compound	symmetry	system	method	remark	result
sigma-5 (210)[001] symmetric tilt grain boundary in fcc Al with Pb impurity	-	0.89 nm² per solute atom	GGA-PBEsol	only its sign in r2SCAN was checked against measurements	Rice-Wang ΔW_sep per solute, most favorable free-surface site on either side of the fracture (< 0 embrittling) -0.91 eV
tetragonal (P42/nmc) HfO2 with Zr on 75% of the cation sites, with the dopants filling adjacent cation planes in turn, normal to the polar phase's a axis	-	stress-free, Zr24Hf8O64 cell	HSE06	-	computed energy band gap (counting any defect levels) 5.82 eV
NH₂/NH-terminated β-Si₃N₄(0001) with 6.0 NH₂ nm⁻² and 6.0 NH nm⁻²	-	Al atom (in CH5AlN; bonded to N and C, and to 3 N of the surface) of the adsorbed product of the step N-AlMe2* + NH3 → N-AlMe(NH2)* + CH4 (earlier: AlMe3 monomer binds at N-H and loses Me as CH4), coverage = 0.67/nm2	HSE06 ΔSCF on r2SCAN+rVV10 geometries	not checked against measurements; the product may have lower forms	Al 2p3/2 binding energy shift relative to Al bonded to 3 C in gas-phase trimethylaluminum -2.32 eV
gaseous MoCl4	-	name: molybdenum tetrachloride	PBE0-D3(BJ)//ωB97X-D3(BJ)	the singlet is spin-contaminated, so the true gap is probably about twice this	E_el(S = 0) − E_el(S = 1) 0.36 eV
vapor-phase ligand metathesis of HfI₄ with AlH₃ giving HfHI₃ and AlH₂I	-	-	ωB97M-V//ωB97X-D3(BJ)	not checked against measurements	ΔH_rxn at 298 K 33.8 kJ/mol; reaction Gibbs energy Δ_rG at 100 °C and 1 bar 19.3 kJ/mol; reaction Gibbs energy Δ_rG at 200 °C and 1 bar 14.5 kJ/mol; reaction Gibbs energy Δ_rG at 300 °C and 1 bar 9.7 kJ/mol; reaction Gibbs energy Δ_rG at 400 °C and 1 bar 4.7 kJ/mol
PdSi	Pnma	0.2 at.% excess Pd	r2SCAN + transition-state theory with r2SCAN vibrations	this method missed its lab check on diffusion in compounds; a lower path may exist	activation energy for net-transport (non-tracer) diffusion of Si along the c axis at 300 °C 1.11 eV; log₁₀(D_c / cm² s⁻¹) for net Si transport at 100 °C (non-tracer) -18.2; log₁₀(D_c / cm² s⁻¹) for net Si transport at 300 °C (non-tracer) -13.0; log₁₀(D_c / cm² s⁻¹) for net Si transport at 400 °C (non-tracer) -11.5; pre-exponential factor of the net-transport (non-tracer) diffusion coefficient of Si along the c axis 0.0006 cm²/s; activation volume of the non-tracer, net-transport diffusivity of Si in the [001] direction 0.39 atomic volumes
reaction TaF₂* + H* → TaF* + HF* on Si-terminated TaSi₂(101̄2)	-	-	rev-vdW-DF2	this method missed its lab check; the saddle is only one stage's, and another may be higher; DFT didn't follow the whole path	ΔE‡ from the separately adsorbed reactants 1.51 eV
amorphous Al2O3 with 7.2 OH per nm²	-	reaction [C11H19O2]* + MoO2Cl2 → Cl* + [C11H19O2]MoO2Cl* at a full inhibitor layer of 2,2,6,6-tetramethyl-3,5-heptanedione (enol) (bound by Hthd + OH* → C11H19O2* + H2O; 1.8 per nm²), less one molecule per cell,, 1.11 nm² cell	r2SCAN+rVV10	one patch of a glass that a learned potential made; the slab has a lower form	Bader atomic charge of the Al atom taking part in the reaction, at the transition state 2.59 e; Bader atomic charge of the O atom taking part in the reaction, at the transition state -1.26 e; Bader atomic charge of the Mo atom taking part in the reaction, at the transition state 2.47 e; Bader atomic charge of the Cl atom taking part in the reaction, at the transition state -0.47 e
InGaZnO₄ (amorphous, low density, 4.75 g/cm³)	-	O atom (of a hydroxyl; neighbours Zn at 1.99 Å (which has 4 O), In at 2.12 Å (4 O), In at 2.54 Å (5 O); H at 0.968 Å; 0.97 Å from the defect) at an O vacancy holding two H (charge +2; as one H on metal and a hydroxyl; the missing O was bonded to 1 In and 3 Zn; nearest metals Zn at 1.9 Å, In at 1.9 Å, Zn at 2.0 Å, Zn at 3.1 Å and Zn at 3.2 Å)	HSE06 ΔSCF on r2SCAN geometries	a learned potential made the glass; without the cell's charged background, about 0.2 eV higher per unit of positive charge	O 1s core-level binding energy shift relative to the O average in the defect-free film 2.28 eV
β-Ga₂O₃	-	Zn_Ga center, charge 0, spin 1/2, on the Ga site with 4 O at a mean 1.84 Å, about Cs symmetry, nucleus: Ga with 6 O at 1.93 to 2.14 Å, 4.7 Å from the atom with the most spin, mean of 2 alike	r2SCAN on HSE06 geometries	-	C_Q(⁶⁹Ga) 12.5 MHz; Voronoi atomic spin population ρ 0.000 electrons
amorphous phase of In-Ga-Zn-O with 1:1:4 cation stoichiometry	-	Zn atom (bonded to 5 O; 3.20 Å from the defect) at an O vacancy (charge 0; the missing O was bonded to 4 Zn; nearest metals Zn at 1.5 Å, Zn at 1.8 Å, Zn at 1.9 Å, Zn at 3.2 Å and Zn at 3.3 Å)	HSE06 on r2SCAN geometries	such values missed their lab check; a learned potential made the glass	electric quadrupole interaction constant C_Q(⁶⁷Zn) -3.9 MHz
the reaction Mo((CH3)3CN)2(N(CH3)2)2(g) → Mo(s) + 2 CH3C(CH2)CH3(g) + 4 HCN(g) + 5 H2(g)	-	-	optB88-vdW//rev-vdW-DF2	this method missed its lab check, putting depositions too far uphill	electronic energy of reaction 8.80 eV; reaction free energy at 200 °C with each gas at 1 bar 0.48 eV; reaction free energy at 300 °C with each gas at 1 bar -0.95 eV; reaction free energy at 400 °C with each gas at 1 bar -2.39 eV